DFT results

r²SCAN predicts that the (0001) facet of Ta3W8N16 (P-3m1) has a work function Φ of 7.14 eV.

r²SCAN+rVV10 gives NaHf8Cu4Si8As4Te2Se2Cl (I4/mmm) a volume per atom of 18.0 A^3/atom.

r²SCAN gives Ta7V3O20 (Cmmm) a maximum local magnetic moment of 2.04 μ_B, a saturation magnetisation μ_0M_s of 0.00 T and an energy of the lowest non-ferromagnetic order relative to the ferromagnetic state of -25 meV per magnetic atom.

r²SCAN gives TiO2 (C2/m) an incompressibility of 195 GPa. When TiO2 (rutile, P42/mnm) is measured, the bulk modulus is 210 GPa (298 K).

HSE06 predicts that tin sesquioxide (Sn2O3) (R3m) has a computed energy gap of 1.57 eV.

r²SCAN gives Ba2ZrNbO6 (P-6m2) a volume per atom of 15.2 A^3/atom.

r²SCAN+rVV10 gives CsSeS3 (P1) a density of 3.23 g/cm³, an energy above the convex hull of competing phases of 34 meV/atom and a cohesion energy of 3.04 eV/atom.

r²SCAN gives copper(II) selenide (CuSe) (P-3m1) a density of 6.02 g/cm³, an energy above the convex hull of competing phases of -21 meV/atom, a cohesion energy of 3.42 eV/atom and a total density of states (TDOS) at EF of 0.52 per eV per atom. In experiments on CuSe (P63/mmc), the cohesive energy is 603 kJ/mol (heats of formation). In experiments on CuSe (klockmannite, P63/mmc), the density is 6.122 g/cm³ (298 K, X-ray density).

r²SCAN+rVV10 predicts that Cd2Al4Cr3Te12 (P-3m1) (remark: the magnetic order is undecided) has a maximum local magnetic moment of 3.35 μ_B, a saturation magnetisation μ_0M_s of 0.20 T, an absolute spin polarisation at the Fermi level of 85 % and an energy of the lowest non-ferromagnetic order relative to the ferromagnetic state of 0.0 meV per magnetic atom.

r²SCAN+D4 gives Hf2GeTe2 (R-3m) a total magnetic moment per atom of 0.00 μB per atom.

r²SCAN+rVV10 predicts that CsHfZrTi4GaSi9Te2 (Pmm2) has a volume per atom of 18.0 A^3/atom.

r²SCAN+rVV10 predicts that Cu2CdSiS4 (I-4) has a heat of formation of -0.62 eV/atom.